Calculated properties

We ran r2SCAN meta-GGA on Ta at the Σ7 (321)[-111] symmetric tilt grain boundary in bcc Mo (substituting on the most compressed Mo site, one solute atom per 0.93 nm²) (remark: this method missed its lab check) and found that its dopant or impurity segregation energy, bulk Mo substitutional site as zero (negative if trapped) is 0.38 eV.